Calculated properties

* Ti₃SiC₂ (P6₃/mmc), Cr diffusion via vacancies, occupying the Si lattice site, associated with a missing Si atom: optB86b-vdW on r2SCAN geometries (remark: not checked against measurements) solute–vacancy binding enthalpy at 0 K (positive when the pair is bound) -0.02 eV
* a-InZnO (In:Zn = 1:1), O atom (bonded to 2 In and 2 Zn at 1.98 to 2.27 Å), pristine, quenched model 6: HSE06 on r2SCAN geometries (remark: such values missed their lab check; a learned potential made the glass) oxygen-17 quadrupolar coupling C_Q -2.05 MHz
* gaseous InCl3(py), name: trichloro(pyridine)indium: binary-encounter-Bethe (BEB) theory on Hartree-Fock orbitals with an ωB97M-V threshold (remark: not checked against measurements) Maxwellian EII rate coefficient at kT_e = 2 eV 5e-16 m³/s, Maxwellian EII rate coefficient at kT_e = 3 eV 4.5e-15 m³/s
* a-InZnO (In:Zn = 1:5), Zn atom (bonded to 4 O; 3.76 Å from the defect) at an O vacancy (charge +2; the missing O was bonded to 4 Zn; nearest metals Zn at 2.0 Å, Zn at 2.1 Å, Zn at 2.3 Å, Zn at 2.5 Å and Zn at 3.3 Å): DFT (r2SCAN) (remark: such values missed their lab check; a learned potential made the glass; includes a lasting rearrangement of the glass) ⁶⁷Zn NMR quadrupolar coupling parameter C_Q 17.2 MHz, EFG asymmetry parameter η 0.16
* amorphous mixed oxide of indium, gallium and zinc in the atomic proportions 2:1:3, Zn atom (bonded to 4 O; 3.88 Å from the defect) at interstitial H (charge -1; as a hydroxyl; nearest metals Zn at 2.5 Å, Zn at 2.5 Å, In at 2.7 Å, Ga at 2.7 Å and Zn at 3.2 Å): HSE06 on r2SCAN geometries (remark: such values missed their lab check; a learned potential made the glass; it may ionize in a larger cell; metals trap two of the electrons, and in HSE06 such forms are almost never as stable as charge +1) ⁶⁷Zn NMR quadrupolar coupling parameter C_Q 27.3 MHz
* InP (space group F-43m) doped with Ga to 1.2×10²¹ cm⁻³ (6.25% substitution of In), neutral dopants periodically arranged on sites of -43m symmetry, undoped lattice constants from r2SCAN+rVV10: DFT (r2SCAN) (remark: not checked against measurements) average first-shell distance around gallium 2.404 Å, off-centre displacement of gallium 0.00 Å, average bond length of the replaced host atom before doping 2.549 Å
* AlI_ad on the RhAl(110) facet terminated by both Al and Rh and already bearing F adatoms at an areal density of 13.8 nm⁻², cell cross-section 1.01 nm^2: r2SCAN+rVV10//rev-vdW-DF2 (remark: the same calculation in rev-vdW-DF2 missed its lab check on clean surfaces; the surface itself rearranges; the layer rearranges into a lower form than its reference; an adsorbed state may be short-lived; may include a further rebuilding of the surface; the layer is metastable) surface binding energy of the adsorbate, E_b (negative if bound) -4.99 eV, change in adsorbate binding energy from the clean surface (positive = weakened, negative = strengthened) -1.37 eV
* hexagonal La2O3 (P-3m1), Cr on La's site, net spin 4 μB at charge -1 and 5 μB at charge -2, in a metastable form at charge -1: HISS (remark: one charge is never the lowest (negative U); the spin is unsure; this method missed its lab check) (−1/−2) level relative to the valence band maximum 5.04 eV, (−1/−2) level's depth below the conduction band minimum 0.85 eV
* SiCl₃ adsorbate on delta-Ni₂Si(100) indexed with b < a < c, Ni termination, precovered with Si at 13.4 nm⁻², cell cross-section 1.05 nm^2: optB88-vdW//rev-vdW-DF2 (remark: the same calculation in rev-vdW-DF2 missed its lab check on clean surfaces; the surface itself rearranges) E_form (ref. HCl(g), SiH₄(g), H₂(g)) -3.63 eV, change in adsorbate binding energy from the clean surface (positive = weakened, negative = strengthened) 0.41 eV
* cubic SrTiO₃:La (Pm-3m) with La_Sr on 3.7% of Sr sites, 6.2×10²⁰ cm⁻³, periodic array of neutral dopants, at the undoped r2SCAN lattice, site symmetry m-3m: DFT (r2SCAN) (remark: not checked against measurements; forms that distort the whole host were lower) average first-shell distance around lanthanum 2.713 Å, off-centre displacement of lanthanum 0.00 Å, average bond length of the replaced host atom before doping 2.762 Å
* H interstitial in amorphous In-Sn-Zn-O (In:Sn:Zn = 1:1:1), charge: -1, geometry: hydroxyl, O–Zn: 1.97 Å, O–Sn: 2.08 Å, H to next O: 1.98 Å: DFT (r2SCAN) (remark: a learned potential made the glass; this method's wavenumbers just missed their lab check) ω(O-H), harmonic stretch 3406 cm-1, O–H bond length 0.983 Å, Bader charge of H 0.62 e
* Ta₂O₅ in the amorphous state, reaction Ta-O + HCl → Ta-Cl + H-O of one molecule with one Ta-O bond, lowest value found among bonds of this type: PBE0-D3(BJ) on r2SCAN+rVV10 geometries (remark: the same calculation in r2SCAN+rVV10 missed its lab check on reaction energies; a learned potential made the glass; the search is unsure in glasses with a metal; the attacked bond doesn't fully break) product-state energy with the free molecule plus empty glass as the zero of energy (negative = more stable) -1.07 eV